DFT results

According to DFT (PBEsol), a freestanding sheet of BiSbSeTe<sub>2</sub> (remark: doubtful) has an ionisation energy of 5.13 eV.

At the DFT-LDA level, a sheet of WTe2 shows an ionisation energy of 4.91 eV.

At the rSCAN level, a freestanding sheet of molybdenum dioxydibromide (+0.5% biaxial strain in its plane) shows an ionisation energy of 7.38 eV.

At the DFT (PBE) level, a freestanding sheet of scandium sesquitelluride (+1% uniaxial strain along a shortest lattice vector) shows an ionisation energy of 5.32 eV.

According to DFT (PBEsol), a freestanding sheet of indium monochloride has an ionisation energy of 5.20 eV.

At the DFT-LDA level, a freestanding sheet of Ti<sub>2</sub>SSe<sub>3</sub> (on the lattice of Sn2SSe3) shows an ionisation energy of 6.21 eV.

At the PBE+D3 level, a freestanding sheet of Ge<sub>2</sub>CO<sub>2</sub> (+1.5% biaxial strain in its plane) shows an ionisation energy of 7.80 eV.

At the hybrid DFT (HSE06) level, a sheet of SnO (on the lattice of CdO) shows an ionisation energy of 5.79 eV.

According to HSE06@PBE, a sheet of SnSSe has an ionisation energy of 6.60 eV.

According to DFT (PBE), a freestanding sheet of MoWSe<sub>4</sub> (-1.2% biaxial strain in its plane) has an ionisation energy of 5.12 eV.

At the DFT (PBE) level, a freestanding sheet of CGT shows an ionisation energy of 4.84 eV.

At the HSE06@PBE level, a sheet of InS (+4.5% uniaxial strain along a shortest lattice vector, other dimensions held) shows an ionisation energy of 6.75 eV.

At the DFT (r2SCAN) level, a freestanding sheet of FeMnBr<sub>4</sub> (+4% uniaxial strain in its plane, at right angles to a shortest lattice vector) shows an ionisation energy of 5.51 eV.

According to DFT (r2SCAN), a sheet of CdI2 (-2% biaxial strain in its plane) has an ionisation energy of 6.53 eV.

At the DFT (PBEsol) level, a freestanding sheet of SbVC<sub>2</sub> (remark: doubtful) shows an ionisation energy of 5.94 eV.

According to rSCAN, a freestanding sheet of MoWSeS<sub>2</sub>Te (+1.6% uniaxial strain along a shortest lattice vector) (remark: doubtful) has an ionisation energy of 6.13 eV.

According to PBE0@PBE, a freestanding sheet of lead dibromide has an ionisation energy of 8.04 eV.

According to HSE03, a sheet of TiSnS4 has an ionisation energy of 6.86 eV.

According to hybrid DFT (HSE06), a freestanding sheet of tungsten disulphide has an ionisation energy of 6.24 eV.

According to TPSS, a freestanding sheet of NbLuN<sub>2</sub>Br<sub>2</sub> (on the lattice of ScNbN2Br2) (remark: doubtful) has an ionisation energy of 6.62 eV.

According to HSE06@PBE, a sheet of BiSb3S6 has an ionisation energy of 6.16 eV.

According to DFT (r2SCAN), a freestanding sheet of silicon monophosphide (+2% biaxial strain in its plane) has an ionisation energy of 5.95 eV.

According to DFT (r2SCAN), a freestanding sheet of HfSSe has an ionisation energy of 6.20 eV.

At the DFT (r2SCAN) level, a sheet of Pd2TeSeS2 (remark: doubtful) shows an ionisation energy of 5.44 eV.

At the DFT (PBEsol) level, a sheet of In2SeS (remark: doubtful) shows an ionisation energy of 6.10 eV.

At the DFT (PBEsol) level, a freestanding sheet of BiSbI<sub>6</sub> shows an ionisation energy of 6.22 eV.

According to DFT-LDA, a sheet of Hf2TeSeS2 (remark: doubtful) has an ionisation energy of 5.73 eV.

According to r2SCAN+rVV10, a sheet of SnGeBi4Se8 (remark: doubtful) has an ionisation energy of 5.81 eV.

At the DFT (PBEsol) level, a freestanding sheet of W<sub>3</sub>S<sub>5</sub>Se (+0.75% uniaxial strain along a shortest lattice vector) (remark: doubtful) shows an ionisation energy of 5.50 eV.

According to DFT (PBEsol), a sheet of GeBi2Te4 (+1% uniaxial strain in its plane, at right angles to a shortest lattice vector) (remark: doubtful) has an ionisation energy of 4.69 eV.

At the HSE06@PBE level, a freestanding sheet of ZnCd<sub>3</sub>Br<sub>8</sub> shows an ionisation energy of 7.79 eV.

At the hybrid DFT (HSE06) level, a sheet of Zr3S2Se4 (remark: doubtful) shows an ionisation energy of 6.25 eV.